Calculated properties

With DFT (PBEsol), we obtain for CoNi₃Cu₂ (P3m1, no. 156) (uniaxial strain ε = +2.4% along [11-20]) an average strain perpendicular to the loading direction of -0.721 %.
Calculations on PbSnSeTe (P4mm, no. 99) (uniaxial strain ε = +3% along [001]) with DFT (PBEsol) yield an average strain perpendicular to the loading direction of -0.229 %.
With r2SCAN meta-GGA, we obtain for ordered BaZn₃.₅Cd₀.₅ (P-4m2, no. 115) (uniaxial strain ε = -1% along [110]) an average strain perpendicular to the loading direction of 0.486 %.
Calculations on gamma-Ba₄Ta₂O₉ (P6₃/m, no. 176) (uniaxial strain ε = +1.2% along [1-100]) with HSE06 hybrid DFT yield an average strain perpendicular to the loading direction of -0.406 %.
Calculations on WSbBi (I4/mmm, no. 139) (uniaxial strain ε = +0.8% along [001]) with r2SCAN+rVV10 yield an average strain perpendicular to the loading direction of -0.092 %.
With r2SCAN meta-GGA, we obtain for CoCu3Al6 (P3m1) (-0.5% uniaxial strain along [1-100]) an average strain perpendicular to the loading direction of 0.109 %.
With HSE06 hybrid DFT, we obtain for AlB₄N₅ (I-4, no. 82) (uniaxial strain ε = +1.5% along [001]) an average strain perpendicular to the loading direction of -0.352 %.
With DFT (PBEsol), we obtain for fct CoPt (uniaxial strain ε = -0.5% along [001]) an average strain perpendicular to the loading direction of 0.157 %.
With r2SCAN meta-GGA, we obtain for Ti₃NiS₆ (R-3, no. 148) (uniaxial strain ε = -1.5% along [1-100]) an average strain perpendicular to the loading direction of 0.318 %.
With r2SCAN meta-GGA, we obtain for Zr₈In₄Cd₃Ga (I4/mmm, no. 139) (uniaxial strain ε = -0.5% along [001]) an average strain perpendicular to the loading direction of 0.189 %.
With r2SCAN meta-GGA, we obtain for Ag₄Cu₃Al (I4/mmm, no. 139) (uniaxial strain ε = +1.2% along [001]) an average strain perpendicular to the loading direction of -0.465 %.
Calculations on Te (P3121) (+2.4% uniaxial strain along [0001]) with HSE06 hybrid DFT yield an average strain perpendicular to the loading direction of -1.812 %.
Calculations on Nb₂CrFe₃ (P6₃/mmc, no. 194) (uniaxial strain ε = -1.2% along [0001]) with DFT (PBEsol) yield an average strain perpendicular to the loading direction of 0.365 %.
Calculations on Hg₂PoTe (P4/mmm, no. 123) (uniaxial strain ε = +2% along [110]) with r2SCAN meta-GGA yield an average strain perpendicular to the loading direction of -0.505 %.
Calculations on V₅CoSi₂ (P-4m2, no. 115) (uniaxial strain ε = +2.4% along [110]) with r2SCAN meta-GGA yield an average strain perpendicular to the loading direction of -0.544 %.
With r2SCAN meta-GGA, we obtain for Cd₅OTe₄ (I-4m2, no. 119) (uniaxial strain ε = -2.4% along [001]) an average strain perpendicular to the loading direction of 0.851 %.